CdSe [P6_3/mmc, no. 194] by PBE+D3 => E_form -0.49 eV atom⁻¹; vs expt.: CdSe (hexagonal, P63mc): formation enthalpy = -144.8 kJ/mol (298 K)